| compound | space group | case | theory | computed E_g^dir [eV] |
|---|---|---|---|---|
| SnBeS2 | Cm | sheet, 4 layers | PBE+D3(BJ) | 2.126 |